Computed values

Crystal & Symmetry & System & Theory & Remark & Result \\
\hline
hydroxylated α-Al2O3(1-102), with 4.1 terminal OH and 4.1 bridging OH per nm² & - & surface Al atom (bonded to 6 O; 1.7 Å below the adsorbate-free surface's top heavy atom) beside reacted HBr (split into Br (on Al) and H (on O)), coverage 0.82 per nm² & HSE06 ΔSCF on r²SCAN+rVV10 geometries & its lab check passed, but had no case like this; other products may be lower & Al 2p3/2 CLS relative to the substrate component 0.31 eV \\
transition state of the gas-phase oxidative addition MoHCp(CO)2 + H2 → MoH3Cp(CO)2 & - & S = 0 pathway, step 2 of 2 & ωB97X-D3(BJ) & - & interatomic distance for the H–H bond that undergoes cleavage 1.32 Å; Mayer BO for the H-H bond that undergoes cleavage 0.18; r(Mo–H) for the bond made in the reaction 1.70 Å; molybdenum-hydrogen bond order from Mayer analysis for the bond that the reaction forms 0.67 \\
α-cristobalite SiO2(101) with 4.9 single silanols per nm² & - & reaction O-Ta(NtBu)(NMe2)2* + H2O → O-Ta(NtBu)(NMe2)(OH)* + HNMe2 (co-reactant's ligand exchange; following O-H* + Ta(NtBu)(NMe2)3 → O-Ta(NtBu)(NMe2)2* + HNMe2; the grafted Ta is bonded to one O of the surface), 1.63 nm² cell & r²SCAN+rVV10 & not checked against measurements & E(pre-reaction complex) − E(surface) − E(gas-phase reactant) -0.68 eV; overall reaction energy ΔE (isolated reactants → isolated products) -0.22 eV; final-state energy with the by-product desorbed, referenced to the isolated reactants (best site found) -0.46 eV; pre-desorption reaction energy E_rxn (vs. separated reactants) -0.84 eV; ΔE for desorption of the volatile product 0.62 eV \\
diamond-cubic Ge & Fd-3m & vacancy of Ge next to interstitial O, net spin 1 μB at charge -1 and 0 μB at charge -2 & HSE & such energies were too low in their lab check & E_em^vert (e⁻ capture, initial q = -1) 0.07 eV; vertical optical ionization energy, electron to the conduction band, initial charge state -2 0.33 eV; vertical photoluminescence energy for hole capture at charge -2 0.46 eV; Franck-Condon photoionization energy for hole release from charge -1 0.72 eV \\
amorphous ZrO2 on amorphous Al2O3 & - & Al atom (bonded to 4 O at 1.75 to 1.77 Å; 2.2 Å from the defect's centre; 3.2 Å into the amorphous Al2O3 from the interface) at an O vacancy (charge +2; 1.1 Å into the amorphous Al2O3 from the interface) in a stack & r²SCAN ΔSCF on HSE06 geometries & atoms' shifts narrowly missed their lab check; one small model of the interface; the frozen core made Al's shifts 12% off in test molecules & Al 2p chemical shift from the average binding energy in the bulk-like region of the amorphous Al₂O₃ in the absence of the defect 0.86 eV \\
InP (indium phosphide) & F4̄3m & substitutional S on the P site at the In-core 90° Shockley partial, Burgers vector 1/6⟨112⟩, line along ⟨110⟩, glide plane (111), core structure: glide set, with the double-period reconstruction, one defect per 16.7 Å of line & HSE06 on r²SCAN geometries & not checked against measurements & lowest-formation-energy charge state in the dislocation core, E_F − E_V = 64% of E_g 1 e; equilibrium charge state q in the bulk for E_F = E_VBM + 64% of E_g 1 e \\
amorphous In-Ga oxide (In:Ga = 3:1) & - & O atom (bonded to 3 In and 1 Ga; 3.99 Å from the defect) at interstitial H (charge +1; as a hydroxyl; nearest metals Ga at 2.4 Å, In at 2.6 Å, In at 2.7 Å, In at 3.4 Å and In at 3.6 Å) & LAK on r²SCAN geometries & such values missed their lab check; a learned potential made the glass & ¹⁷O quadrupole coupling constant (C_Q) 2.15 MHz \\
gas-phase protolysis Hf(N(CH3)2)3Cp + HI → Hf(N(CH3)2)3I + CpH & - & - & ωB97X-D3(BJ) & - & S(TS) − S(separated reactants) at 298 K and 1 bar on the singlet spin surface -156.0 J/(mol K); zero-point energy of the singlet transition state relative to the separated reactants 15.2 kJ mol⁻¹ \\
β-Ga2O3 & C2/m & Be on Ga's site next to Ge on Ga's site, charge 0, on the Ga site with 4 O at 1.84 to 1.87 Å & r²SCAN & such values missed their lab check & O 1s binding energy shift relative to defect-free bulk in the initial-state approximation (single atom 3.1 Å from the defect centre) 0.72 eV; O 1s binding energy shift relative to defect-free bulk in the initial-state approximation (single atom 3.6 Å from the defect centre) 0.08 eV \\
In₂O₃ in the amorphous state & - & O atom (bonded to 4 In; 2.93 Å from the defect) at two interstitial H from a split H2 (charge 0; as one H on metal and a hydroxyl; the metals nearest to either H are In at 1.9 Å, In at 2.1 Å, In at 2.6 Å, In at 2.6 Å and In at 3.1 Å) & r²SCAN & such values missed their lab check; a learned potential made the glass; includes a lasting rearrangement of the glass & ¹⁷O quadrupole coupling constant (C_Q) 2.92 MHz; EFG tensor asymmetry 0.50 \\
cleavage of SiH₃CH₃* into SiH₂CH₃* + H* on a TaSi₂(101̄2) slab terminated by Si and pre-covered by 7.9 CH₃O per nm² & - & 1.53 nm² of surface per periodic cell & optB88-vdW//rev-vdW-DF2 & the same calculation in rev-vdW-DF2 missed its lab check on clean surfaces' barriers; the surface itself rearranges; the layer rearranges into a higher form than its reference, and a lower one may exist; an adsorbed state may be short-lived; the layer rearranges into a lower form than its reference; the layer has a lower arrangement that the search missed; counts from the reactant's rearranged layer; the top may be too high, as its layer is in a higher form than the reactant's; the search may have missed a lower arrangement of the layer; may include a further rebuilding of the surface; the barrier may be far too high, as the top wasn't joined to the reactant; no saddle, as the path falls straight to the products & maximum energy along the proposed path relative to the separately adsorbed products 0.56 eV \\
bare Cu(100) surface & - & reacted SiH2I2 (split into SiH2 (on Cu) and 2 × I (on Cu)), areal coverage of 0.99 per square nanometer & r²SCAN on r²SCAN+rVV10 geometries & other products may be lower & work function after adsorption 4.52 eV \\
clean silicon (111) surface with its 2×2 adatom–rest-atom reconstruction & - & C atom (bonded to 2 H, O and C) of intact adsorbed EtOH, areal coverage of 0.65 per square nanometer & PBEsol ΔSCF on r²SCAN+rVV10 geometries & the real surface's full reconstruction is left out; less sure, as electrons probably drifted into a level that the hole pulls down & binding energy E_b of the carbon 1s level with respect to the vacuum level of the surface without adsorbates (calibrated to one measured line) 292.38 eV \\
bare W(110) & - & band of the symmetric W-O stretch of O bonded to C and two W (mixed with the Mo-C stretch of C bonded to Mo and O; 2 modes per cell) at the reacting site after the step Mo(CO)6 → Mo(CO)5* + CO*, 1.1 nm² cell & r²SCAN+rVV10 & such values missed their lab check in r2SCAN+rVV10; the product may have lower forms & harmonic wavenumber of the lowest mode in the band 416 cm^-1; harmonic vibrational frequency of the band's highest mode 430 cm^-1 \\
polar Pca2_1 ZrO₂(001) slab between the Ti faces of two TiN(111) electrodes shorted together & - & 8 cation planes thick, rock-salt TiN strained to fit the film, abrupt single-domain model, polarization counted from cubic fluorite, with 1/2 O removed and 1/2 N added for each outermost cation at its top interface, polarized away from the top interface & LDA on r²SCAN+rVV10 geometries & not checked against measurements; a band edge is near the Fermi level in r2SCAN+rVV10, so carriers may spill into the film & out-of-plane E-field in the film (negative if depolarizing) -3.2 MV/cm \\
hydroxylated (1̄11) surface of monoclinic HfO₂ with 2.3 terminal OH/nm² and 2.3 bridging OH/nm² & - & band of the antisymmetric S-O stretch of O bonded to Hf and S (one mode per cell) at the reacting site after the step OH* + MeSO3H → O3SMe* + H2O, cell covering 1.3 square nanometres & GGA-PBEsol & not checked against measurements; the product may have lower forms & IR band intensity per simulation cell (electric field along the surface normal) 3.9 km/mol \\
amorphous multicomponent oxide with In, Ga and Zn cations in a mole ratio of 1:2:1 & - & Zn atom (neighbours O at 1.84, 1.87 and 1.96 Å; nearest metal Zn at 2.79 Å), undefected host, quenched structure no. 8 & r²SCAN ΔSCF & not checked against measurements; a learned potential made the glass & Zn 2p binding energy relative to the average for zinc in the defect-free film 0.11 eV \\
InGaZnO4 & P2/m & Li on Zn's site next to interstitial F, Ga and Zn ordered in rows, charge +1, spin 3/2, about C1 symmetry, nucleus: Ga with 5 O at 1.85 to 2.07 Å, 4.31 Å from the atom with the most spin & r²SCAN on HSE06 geometries & - & e²qQ/h for ⁶⁹Ga 10.3 MHz; Voronoi atomic spin population ρ -0.011 electrons \\
Ti2AlC & P63/mmc & Pd on Al's site & PBEsol on r²SCAN geometries & not checked against measurements & solution energy of Pd relative to bulk Pd and bulk Al 0.51 eV \\
amorphous multicomponent oxide with In, Ga and Zn cations in a mole ratio of 2:1:2 & - & O atom (bonded to 2 In and 1 Zn at 1.98 to 2.12 Å), undefected host, quenched structure no. 7 & r²SCAN & such values missed their lab check; a learned potential made the glass & ¹⁷O quadrupole coupling constant (C_Q) 3.44 MHz; EFG tensor asymmetry 0.36 \\
the reaction Ru(CH2CHCHCH2)(CO)3* → Ru(CH2CHCHCH)(CO)3* + H* on Ru(0001) & - & - & harmonic transition-state theory on optB88-vdW//rev-vdW-DF2 & the same calculation in rev-vdW-DF2 missed its lab check on barriers; a ligand is bound by another atom than usual & log10 k_fwd (s⁻¹) at 200 °C 10.7; log10 k_fwd (s⁻¹) at 300 °C 11.1; log10 k_fwd (s⁻¹) at 400 °C 11.4; log10(k_rev/s⁻¹) at 300 °C, per site at unit coverages 7.7 \\
(111) CdF₂ surface & - & reaction Cd* + TMEDA(g) → Cd(TMEDA)* (TMEDA = tetramethylethylenediamine) at a top Cd atom (originally bonded to 7 F), simulation cell with a 1.50 nm² cross-section parallel to the surface & HSE06-D3(BJ)//r²SCAN+rVV10 & not checked against measurements & energy change on ligand uptake -1.38 eV \\
4H-silicon carbide & - & complex formed by Ga replacing Si and a Si-on-C antisite defect, 4H polytype, charge 0, spin 1/2, on the hexagonal site of Si and the quasi-cubic site of C, about Cs symmetry, nucleus: C with 4 Si at 1.86 to 1.89 Å, 6.19 Å from the atom with the most spin, mean of 2 alike & r²SCAN on HSE06 geometries & in a test radical the isotropic part was over 25% off the all-electron value & ¹³C isotropic hyperfine parameter a_iso 9.19 MHz; dipolar ¹³C hyperfine coupling constant T (A∥ = a_iso + 2T) 3.49 MHz \\
dissociation of adsorbed HCOOH into adsorbed COOH and H on Rh(211) at an EtCp precoverage of 1.7 nm⁻² & - & 1.78 nm² of surface per periodic cell & harmonic transition-state theory on optB88-vdW//rev-vdW-DF2 & the same calculation in rev-vdW-DF2 missed its lab check on clean surfaces' barriers; any barrier to entering the layer is left out & log₁₀ of the reaction probability per gas-surface collision at 300 °C, without blocking by the layer 0.0 \\
the gas-phase protolysis WH3(O)Cl + H2 → WH4(O) + HCl & - & - & collision-limit rate theory on ωB97M-V//ωB97X-D3(BJ) & this method missed its lab check on rates; no saddle was found, and the real rate may be far lower & log10 of the upper-bound bimolecular rate constant in cm³/(molecule·s) at 100 °C (high-pressure limit) -33.1; log10 of the upper-bound bimolecular rate constant in cm³/(molecule·s) at 200 °C (high-pressure limit) -27.8; log10 of the upper-bound bimolecular rate constant in cm³/(molecule·s) at 300 °C (high-pressure limit) -24.3; log10 of the upper-bound bimolecular rate constant in cm³/(molecule·s) at 400 °C (high-pressure limit) -21.9 \\
amorphous In-Ga oxide (In:Ga = 2:1) & - & O atom (bonded to 3 In; 3.27 Å from the defect) at an O vacancy (charge +2; the missing O was bonded to 3 In and 1 Ga; nearest metals In at 2.4 Å, Ga at 2.5 Å, In at 2.5 Å, In at 2.6 Å and Ga at 3.3 Å) & LAK on r²SCAN geometries & such values missed their lab check; a learned potential made the glass; includes a lasting rearrangement of the glass & ¹⁷O quadrupole coupling constant (C_Q) 3.57 MHz \\
bare (100) surface of MgO & - & ordered monolayer of the thiol C8H18S (R-SH → RS* + H*, R = octyl, H* on a surface anion) & optB88-vdW on rev-vdW-DF2 geometries & not checked against measurements; a small difference, which magnifies errors; at one density or more, protons moved, so the layer isn't quite the equation's product & incremental reaction energy per added molecule (3.25 → 3.79 nm⁻², negative if exothermic) -1.3 eV; incremental reaction energy per added molecule (3.79 → 4.55 nm⁻², negative if exothermic) -1.9 eV \\
ordered Hf₀.₅Zr₀.₅O₂ & Pc & complex formed by F replacing O and Ga replacing Hf, polar orthorhombic phase, Hf and Zr in alternate (001) planes, charge +1, spin 1/2, on the O site with 2 Hf and 1 Zr at a mean 2.11 Å, about C1 symmetry, nucleus: F with 1 Hf at 2.08 Å and 1 Zr at 2.21 Å, part of the defect, 2.66 Å from the atom with the most spin & HSE & a lower, rearranged state exists; in a test radical the isotropic part was over 25% off the all-electron value & smallest-magnitude principal value of the ¹⁹F hyperfine tensor -10.5 MHz; principal fluorine-19 hyperfine coupling of intermediate magnitude -11.0 MHz; ¹⁹F principal hyperfine coupling constant (largest in magnitude) 22.4 MHz; core-electron contribution A_1c to the ¹⁹F Fermi contact term -5.29 MHz \\
amorphous multicomponent oxide with In, Ga and Zn cations in a mole ratio of 2:3:1 & - & O atom (bonded to 2 In and 2 Zn; to 2 In and 1 Zn without the defect; 3.50 Å from the defect) at interstitial H (charge -1; as a hydroxyl; nearest metals Zn at 2.3 Å, Zn at 2.4 Å, In at 2.6 Å, Ga at 2.6 Å and Ga at 2.7 Å) & LAK on r²SCAN geometries & such values missed their lab check; a learned potential made the glass; metals trap two of the electrons, and in HSE06 such forms are almost never as stable as charge +1; includes a lasting rearrangement of the glass & ¹⁷O quadrupole coupling constant (C_Q) 2.16 MHz \\
wurtzite aluminum nitride & - & Cr replacing Al, 1×10^20 uncharged defects per cm³, each with 3 unpaired electrons, mean over directions & PBEsol (partly with r²SCAN force constants) + T-matrix and Boltzmann transport & the same calculation in r2SCAN missed its lab check; leaves out scattering by the defect's spin or reorientation; from a small supercell, whose images affect the defect strongly; the force constants are rough; sensitive to a small gap between the defect's levels & κ_L (300 K, boundary MFP 20 nm) 28.2 W/(m K); κ_L (300 K, boundary MFP 100 nm) 56.3 W/(m K); κ_L (300 K, boundary MFP 1000 nm) 84.0 W/(m K) \\
Al(CH3CH(CH2)CH3)3 adsorbed on Al-terminated RuAl(100) precovered with 11.2 F per nm² & - & 1.61 nm² cell & rev-vdW-DF2 & this method missed its lab check on clean surfaces; the surface itself rearranges; an adsorbed state may be short-lived; only a state on top of the layer, and a chemisorbed one may have been missed; the search may have missed a lower arrangement of the layer & adsorption energy, with more negative values meaning stronger binding -1.10 eV \\
one HCl molecule on free-standing monolayer h-BN with a triangular 16-atom hole (ten B and six N) whose 12 rim atoms are replaced by O & - & at the saddle point for crossing the sheet, with one of the relaxed defect's two inequivalent sides defined as upper & HSE06-D3(BJ) on r²SCAN+rVV10 geometries & - & calculated Γ–Γ electronic gap with 112 membrane atoms per supercell 6.04 eV \\